formula & case & method & remark & E(anion//anion) − E(anion//neutral) [eV] \\
\hline
gaseous WF4(OH) & name: tetrafluoro(hydroxo)tungsten & ωB97M-V//ωB97X-D3(BJ) & a ground state's spin is unsure & -0.58 \\
gaseous NbOF & name: fluorooxoniobium & ωB97M-V//ωB97X-D3(BJ) & a ground state's spin is unsure; spin-contaminated & -0.18 \\
gaseous CoF(OH) & name: fluoro(hydroxo)cobalt & ωB97M-V//ωB97X-D3(BJ) & - & -0.10 \\
gaseous WOCl4(AsH3) & name: (arsine)tetrachlorooxotungsten & ωB97M-V//ωB97X-D3(BJ) & - & -0.27 \\